{"compound": "SrW2S6", "space_group": "C2/m, no. 12", "method": "HSEsol", "onset of strong absorption (10 per μm) [eV]": 1.548, "reflectance at 589 nm [%]": 29.83, "refractive index at 589 nm": 2.970, "extinction coefficient at 589 nm": 1.082, "refractive index at 193 nm": 2.246, "extinction coefficient at 193 nm": 1.486}
{"compound": "Fr2TeCl6", "space_group": "Fm-3m, no. 225", "system": "+2.4% biaxial strain parallel to (110), zero out-of-plane strain", "method": "DFT (r2SCAN)", "onset of strong absorption (10 per μm) [eV]": 3.225, "reflectance at 589 nm [%]": 12.33, "refractive index at 589 nm": 2.082, "extinction coefficient at 589 nm": 0.000, "refractive index at 193 nm": 0.504, "extinction coefficient at 193 nm": 0.045}
{"compound": "Ga6PAs5", "space_group": "R3, no. 146", "method": "PBE0", "onset of strong absorption (10 per μm) [eV]": 3.344, "reflectance at 589 nm [%]": 28.82, "refractive index at 589 nm": 3.318, "extinction coefficient at 589 nm": 0.006, "refractive index at 193 nm": 2.644, "extinction coefficient at 193 nm": 2.959}
{"compound": "Cs4NaLiB2P4", "space_group": "Cm", "method": "DFT (PBEsol)", "onset of strong absorption (10 per μm) [eV]": 2.043, "reflectance at 589 nm [%]": 32.80, "refractive index at 589 nm": 3.541, "extinction coefficient at 589 nm": 0.676, "refractive index at 193 nm": 1.644, "extinction coefficient at 193 nm": 1.310}
{"compound": "LiBa4Bi3O12", "space_group": "Im-3m, no. 229", "system": "fixed LiBa4Ta3O12 cell", "method": "DFT (r2SCAN)", "onset of strong absorption (10 per μm) [eV]": 3.176, "reflectance at 589 nm [%]": 16.08, "refractive index at 589 nm": 2.318, "extinction coefficient at 589 nm": 0.197, "refractive index at 193 nm": 2.339, "extinction coefficient at 193 nm": 0.615}
{"compound": "K2NiF4-type Ca2GeO4", "space_group": "I4/mmm", "system": "+1.5% biaxial strain in the (100) plane, other dimensions held", "method": "hybrid DFT (HSE06)", "onset of strong absorption (10 per μm) [eV]": 6.224, "reflectance at 589 nm [%]": 8.693, "refractive index at 589 nm": 1.836, "extinction coefficient at 589 nm": 0.000, "refractive index at 193 nm": 2.193, "extinction coefficient at 193 nm": 0.190}
{"compound": "MgHgGe2P4", "space_group": "I-4, no. 82", "system": "uniaxial ε_[001] = +2.4%, ε⊥ = 0", "method": "hybrid DFT (HSE06)", "onset of strong absorption (10 per μm) [eV]": 2.572, "reflectance at 589 nm [%]": 31.49, "refractive index at 589 nm": 3.544, "extinction coefficient at 589 nm": 0.204, "refractive index at 193 nm": 1.901, "extinction coefficient at 193 nm": 2.491}
{"compound": "In3Al2P3Sb2", "space_group": "Imm2", "method": "WC", "onset of strong absorption (10 per μm) [eV]": 1.861, "reflectance at 589 nm [%]": 40.15, "refractive index at 589 nm": 4.303, "extinction coefficient at 589 nm": 0.798, "refractive index at 193 nm": 0.981, "extinction coefficient at 193 nm": 2.299}
{"compound": "Mg2PN3", "space_group": "Cmce, no. 64", "method": "DFT (r2SCAN)", "onset of strong absorption (10 per μm) [eV]": 5.791, "reflectance at 589 nm [%]": 12.92, "refractive index at 589 nm": 2.122, "extinction coefficient at 589 nm": 0.000, "refractive index at 193 nm": 3.044, "extinction coefficient at 193 nm": 0.545}
{"compound": "2H-YCuO2", "system": "biaxially strained by -3% in the (0001) plane", "method": "evGW0@r2SCAN", "onset of strong absorption (10 per μm) [eV]": 4.462, "reflectance at 589 nm [%]": 12.30, "refractive index at 589 nm": 2.080, "extinction coefficient at 589 nm": 0.000, "refractive index at 193 nm": 1.825, "extinction coefficient at 193 nm": 0.699}
{"compound": "In2SnF6", "space_group": "C2/m, no. 12", "method": "DFT (PBEsol)", "onset of strong absorption (10 per μm) [eV]": 2.359, "reflectance at 589 nm [%]": 17.88, "refractive index at 589 nm": 2.464, "refractive index at 193 nm": 1.527, "extinction coefficient at 193 nm": 0.908}
{"compound": "TlRbSn2O3", "space_group": "R-3m, no. 166", "method": "DFT (PBEsol)", "onset of strong absorption (10 per μm) [eV]": 1.651, "reflectance at 589 nm [%]": 27.85, "refractive index at 589 nm": 2.791, "extinction coefficient at 589 nm": 1.050, "refractive index at 193 nm": 1.579, "extinction coefficient at 193 nm": 1.206}
{"compound": "CaB2O4", "space_group": "Cccm, no. 66", "method": "DFT (PBEsol)", "onset of strong absorption (10 per μm) [eV]": 7.788, "reflectance at 589 nm [%]": 7.820, "refractive index at 589 nm": 1.776, "extinction coefficient at 589 nm": 0.000, "refractive index at 193 nm": 2.010, "extinction coefficient at 193 nm": 0.058}
{"compound": "AgAlSe2", "space_group": "P-4m2, no. 115", "system": "biaxially strained by -1.5% in the (001) plane", "method": "HSEsol", "onset of strong absorption (10 per μm) [eV]": 3.523, "reflectance at 589 nm [%]": 19.66, "refractive index at 589 nm": 2.589, "extinction coefficient at 589 nm": 0.097, "refractive index at 193 nm": 2.604, "extinction coefficient at 193 nm": 1.604, "experimental value": "unstrained AgAlSe2 (chalcopyrite, I-42d): refractive index 2.47"}
{"compound": "Pb2AgCuS2F2", "space_group": "P-4m2", "method": "DFT (r2SCAN)", "onset of strong absorption (10 per μm) [eV]": 1.954, "reflectance at 589 nm [%]": 32.64, "refractive index at 589 nm": 3.373, "extinction coefficient at 589 nm": 0.952, "refractive index at 193 nm": 2.133, "extinction coefficient at 193 nm": 1.790}
{"compound": "SrPdH6", "space_group": "R-3m, no. 166", "system": "fixed SrNiH6 cell", "method": "DFT (PBEsol)", "onset of strong absorption (10 per μm) [eV]": 1.989, "reflectance at 589 nm [%]": 34.33, "refractive index at 589 nm": 3.619, "extinction coefficient at 589 nm": 0.843, "refractive index at 193 nm": 1.673, "extinction coefficient at 193 nm": 0.914}